Computed values

amorphous oxide with a metal composition of In:Ga:Zn = 1:1:2, O atom (bonded to 1 Ga and 2 Zn; 2.39 Å from the defect) at an O vacancy with one H 3.7 Å away (charge -1; as H on metal; the missing O was bonded to 2 Ga and 1 Zn; the metals nearest to the vacant site are Zn at 1.4 Å, In at 1.9 Å, Zn at 2.3 Å, Ga at 3.0 Å and Zn at 3.3 Å)
functional: r2SCAN
remark: such values missed their lab check; a learned potential made the glass; metals trap two of the electrons, and in HSE06 such forms are almost never as stable as charge +1
quadrupole coupling C_Q of ¹⁷O: -3.72 MHz
field-gradient asymmetry η: 0.86

the reaction Mo((CH3)3CN)2(N(CH3)2)2* → Mo(CH3C(CH2)(CH3)N)((CH3)3CN)(N(CH3)2)2* + H* on Mo(321) precovered with 5.4 Si per nm², 1.67 nm² cell
functional: harmonic transition-state theory on optB88-vdW//rev-vdW-DF2
remark: the same calculation in rev-vdW-DF2 missed its lab check on clean surfaces' barriers; may be too fast, as any rise to the separated fragments isn't counted
log10 of the forward rate constant in s⁻¹ (200 °C): 8.3
log10 of the forward rate constant in s⁻¹ (300 °C): 9.4
log10 of the forward rate constant in s⁻¹ (400 °C): 10.2
log10 of the reaction probability per collision from the gas (300 °C): 0.0

gallium zinc oxide (amorphous, 1 Ga per 5 Zn), Zn atom (bonded to 4 O at 1.96 to 2.17 Å), pristine structure from quench run 7
functional: LAK on r2SCAN geometries
remark: such values missed their lab check; a learned potential made the glass
quadrupole coupling C_Q of ⁶⁷Zn: 27.1 MHz

Ce-doped α-Ga2O3 (space group R-3c), 1.56% Ce on the Ga sublattice, 6.5×10²⁰ cm⁻³, periodic neutral impurities, r2SCAN lattice of the undoped host, spin-orbit coupling neglected
functional: LAK on r2SCAN geometries
remark: the same calculation in HSE06 missed its lab check; dopant states pin the Fermi level, so the carrier count is an estimate
Fermi level above the valence band edge: 4.170 eV

low-density amorphous structure of InGaZnO4 at 4.75 grams per cubic centimetre, O atom (neighbours Ga at 1.87 Å (which has 4 O), In at 2.07 Å (5 O), In at 2.24 Å (6 O); 1.81 Å from the defect) at an O vacancy (charge +2; the missing O was bonded to 2 In and 1 Ga; nearest metals Ga at 2.1 Å, In at 2.3 Å, In at 3.2 Å, In at 3.2 Å and Zn at 4.0 Å), 1 eV smearing, energy calibration from the experimental ZnO peak position
functional: r2SCAN with half a core hole
remark: such values missed their lab check; a learned potential made the glass; includes a lasting rearrangement of the glass
onset of the O K-edge absorption (where the cross-section reaches 0.25 Mb): 531.48 eV
centroid of the O K-edge absorption (over 528 to 548 eV): 538.59 eV
peak energy of the O K-edge absorption (1st of 3 peaks): 533.3 eV
peak energy of the O K-edge absorption (2nd of 3 peaks): 535.3 eV
peak energy of the O K-edge absorption (3rd of 3 peaks): 538.0 eV

the aqueous cleavage of the Sn-O bond of Sn(OH)2F-OSn(OH)3 (a cluster model of SnO2) by HF, 3 further explicit waters, etchant at 1 mol/L, a path on which the metal first binds the new group
functional: ωB97M-V/SMD//B3LYP-D4
remark: this method missed its lab check; the change with temperature is unreliable; the metal has fewer neighbors than in many solids, so may react far more easily than its film; the metal may hold too few waters; ωB97M-V's barriers on metals are below measured ones; forms with a further bridge, which can be much lower, were left out
Gibbs energy barrier at 80 °C (largest rise from the reactants or any minimum reached first): 54.3 kJ/mol
log10 of the Eyring rate per bond in s⁻¹ (80 °C, 1 mol/L of etchant): 4.8

AlN (P63mc), (0001) surface, wurtzite structure, 19.9 Å slab, with a stepped cut in a cell of 6.21 × 6.21 Å at 60°, on one of the slab's two faces, for the outermost Al atom
functional: r2SCAN
remark: may depend on the slab's thickness
Bader charge: 2.17 e
shortest Al-N distance: 1.862 Å

amorphous oxide with a metal composition of In:Ga:Zn = 3:2:1, O atom (bonded to 2 In and 1 Ga at 1.80 to 2.16 Å), pristine structure from quench run 6
functional: LAK on r2SCAN geometries
remark: such values missed their lab check; a learned potential made the glass
quadrupole coupling C_Q of ¹⁷O: 4.68 MHz

O-transfer step from adsorbed CCHCHCO to the Pt(111) surface, CCHCHCO* → CCHCHC* + O*
functional: harmonic transition-state theory on RPBE//rev-vdW-DF2
log10 of the forward rate constant in s⁻¹ (200 °C): -16.7
log10 of the forward rate constant in s⁻¹ (300 °C): -11.6
log10 of the forward rate constant in s⁻¹ (400 °C): -8.1
log10 of the backward rate constant in s⁻¹ (300 °C, per site at unit coverages): 1.5

reaction Rh(MeCp)(chd)* → Rh(MeCp)* + chd* on Rh(100), chd: 1,3-cyclohexadiene
functional: r2SCAN+rVV10//rev-vdW-DF2
remark: the same calculation in rev-vdW-DF2 missed its lab check; an adsorbed state has a lower form, perhaps behind a barrier; the path may rise further; only an estimate, as no saddle converged
activation barrier from the adsorbed reactant: 0.47 eV

OH-terminated m-HfO2(-111) (terminal OH: 2.3 nm⁻², bridging OH: 2.3 nm⁻²), C atom (in a molecule with no bond to the surface; bonded to 2 H and 2 C; one of 2 alike) of intact adsorbed Ru(EtCp)2, surface coverage 0.76 nm⁻²
functional: HSE06 ΔSCF on r2SCAN+rVV10 geometries
remark: not checked against measurements
core-level C 1s binding-energy shift (relative to C bonded to 2 H and 2 C in gaseous Ru(EtCp)2): -0.24 eV

bare diamond(100), with symmetric dimers (2×1), surface C atom (bonded to 3 C, and to O of the adsorbate; 0.1 Å above the adsorbate-free surface's top heavy atom) beside intact adsorbed acetylacetone (enol), surface coverage 0.99 nm⁻²
functional: r2SCAN ΔSCF on r2SCAN+rVV10 geometries
remark: at best metastable, as a reacted form is lower
core-level C 1s binding energy (from the vacuum level of the adsorbate-free surface, calibrated to one measured line): 291.83 eV
core-level C 1s binding-energy shift (relative to the substrate's own line): 0.88 eV
initial-state part of the C 1s shift (relative to the substrate's own line): 0.83 eV
final-state (screening) part of the C 1s shift (relative to the substrate's own line): 0.05 eV

anatase (TiO2), O-site Se
functional: r2SCAN with HSE06 band edges
remark: such peaks were too low in GaN
emission peak if radiative (electron capture at charge +5): 0.78 eV

gas-phase dissociative ionization e⁻ + TeCl(OtBu) → Te(OtBu)⁺ + Cl + 2 e⁻
functional: PBE0-D3(BJ)//ωB97X-D3(BJ)
remark: not checked against measurements
thermochemical threshold energy at 0 K: 10.65 eV

reaction Al(dmap)(CH3)2* → Al(dmap)(CH3)* + CH3* on Al-terminated NiAl(100), dmap: 1-dimethylamino-2-propoxide
functional: harmonic transition-state theory on r2SCAN+rVV10//rev-vdW-DF2
remark: the same calculation in rev-vdW-DF2 missed its lab check on barriers; no saddle, as the path falls straight to the products
log10 of the forward rate constant in s⁻¹ (200 °C): 12.5
log10 of the forward rate constant in s⁻¹ (300 °C): 12.5
log10 of the forward rate constant in s⁻¹ (400 °C): 12.5
log10 of the backward rate constant in s⁻¹ (300 °C, per site at unit coverages): 8.1
log10 of the reaction probability per collision from the gas (300 °C): 0.0

bare InP(110), etch step *PH2 + *PH → *P + PH3(g) (PH3 forming from PH2 and a neighbouring PH; once the site has reacted with 3 HBr), 1.47 nm² cell
functional: rev-vdW-DF2//r2SCAN+rVV10
remark: not checked against measurements; a better way to the gas may need less; a higher saddle may lie on the way; other bonds change too; the initial surface may have a lower form; the reference surface relaxed to a lower form; the saddle covers only a later part of the step
overall barrier (largest rise from any state to a later one, desorption included): 1.51 eV